Calculated properties

Within DFT (PBEsol), the Ag₄Al₅ (100) surface (space group #2) (slab thickness = 8.1 Å) is found to have a calculated band gap of 0.00 eV. Within HSE06 hybrid DFT, the AlB₂P₂As (100) surface (space group #5) (slab thickness = 5.1 Å) is found to have a calculated band gap of 0.74 eV. A (010)-oriented slab of MgSiPAs (~8 Å slab cut parallel to {110} of the tetragonal parent structure, with Bi occupying the outermost As sites) was studied in r2SCAN meta-GGA, where its calculated band gap equals 1.00 eV. Co3Si2Ge (space group P-3m1) was studied in r2SCAN+SOC, where its calculated band gap equals 0.00 eV. the Mg₄La₂NiAu (010) surface (space group #38) (slab thickness = 11.0 Å) was studied in HSE06 hybrid DFT, where its calculated band gap equals 0.00 eV. Within HSE06 hybrid DFT, the MoCo₂ (001) surface (space group #63) (slab thickness = 6.1 Å) is found to have a calculated band gap of 0.00 eV. ordered In₀.₆Al₀.₄As (space group #12) was studied in v2-sregTM, where its calculated band gap equals 0.00 eV. the NaCaCoH₆ (110) surface (space group #216) (slab thickness = 7.3 Å) was studied in TASK, where its calculated band gap equals 2.62 eV. MnRh₅Cu₂ (space group #139) was studied in HSEsol, where its calculated band gap equals 0.00 eV. MoCoSi (space group #62) was studied in DFT (PBEsol), where its calculated band gap equals 0.00 eV. Ir2ZnGa (space group P4/mmm) was studied in HISS, where its calculated band gap equals 0.00 eV. When SrS (Fm-3m) is measured, the band gap is 4.1 eV (298 K). rock-salt SrS (space group Fm-3m) was studied in HSE06@PBE, where its calculated band gap equals 3.46 eV. As measured, bulk PtS2 (P-3m1) has a band gap of 0.95 eV. Within HSE06 hybrid DFT, the PtS₂ (001) surface (space group #227) (slab thickness = 10.0 Å) is found to have a calculated band gap of 1.09 eV. the SrLaAgSe₃ (100) surface (space group #11) (slab thickness = 15.3 Å) was studied in HISS+SOC, where its calculated band gap equals 2.30 eV. the Ag₅SnSe₆ (010) surface (space group #12) (slab thickness = 11.6 Å) was studied in HSE06 hybrid DFT, where its calculated band gap equals 0.00 eV. Cs₂RbNa₁₅As₆ (space group #157) was studied in M11, where its calculated band gap equals 4.38 eV. CdAlSbSe (space group #160) was studied in HSE06 hybrid DFT, where its calculated band gap equals 1.23 eV. Ti₃Mn₅ (space group #229) was studied in r2SCAN meta-GGA, where its calculated band gap equals 0.00 eV. the Pd₄Cu₅ (110) surface (space group #139) (slab thickness = 11.3 Å) was studied in HISS, where its calculated band gap equals 0.00 eV. A (001)-oriented slab of MgRhZn (approximately 14 Å thick, indexed in the ordered unit cell, with In on the outermost Mg sites) was studied in HSE06 hybrid DFT, where its calculated band gap equals 0.00 eV. Within HSE06 hybrid DFT, CuGa₂AsTe₂ (space group #22) is found to have a calculated band gap of 0.87 eV. the Zr₂MoB₆ (10-10) surface (space group #191) (slab thickness = 18.6 Å) was studied in DFT-LDA, where its calculated band gap equals 0.00 eV. A (0001)-oriented slab of Nb₄W₃ (roughly 13 Å in thickness, corresponding to a {111} face of the cubic parent) was studied in HSE06 hybrid DFT, where its calculated band gap equals 0.00 eV. the ordered Ta₂Ge₀.₅Si₀.₅ (101) surface (space group #124) (slab thickness = 7.9 Å) was studied in BEEF-vdW, where its calculated band gap equals 0.00 eV. Within r2SCAN meta-GGA, the La₂Pd₃Zn₆ (10-10) surface (space group #189) (slab thickness = 19.8 Å) is found to have a calculated band gap of 0.00 eV. The (100) surface of SnGe3 (space group C2) (16.7 Å film, hydrogen-capped) was studied in HISS, where its calculated band gap equals 1.15 eV. Within HSE06 hybrid DFT, the RhNi₂Te₆ (10-10) surface (space group #162) (slab thickness = 17.5 Å) is found to have a calculated band gap of 0.00 eV. Within DFT (PBEsol), the YScPt₂ (110) surface (space group #225) (slab thickness = 7.1 Å) is found to have a calculated band gap of 0.00 eV. Within r2SCAN meta-GGA, the ordered Hf₀.₅Zr₀.₅B₂ (11-20) surface (space group #191) (slab thickness = 6.3 Å) is found to have a calculated band gap of 0.00 eV. Ta12SnAu3 (space group Fm-3) was studied in r2SCAN+SOC, where its calculated band gap equals 0.00 eV. Sr₂HgAsSb (space group #36) was studied in TASK, where its calculated band gap equals 0.54 eV. Within HSE06 hybrid DFT, the (110) surface of Ti2Al3 (space group P4/m) (17.7 Å film) is found to have a calculated band gap of 0.00 eV.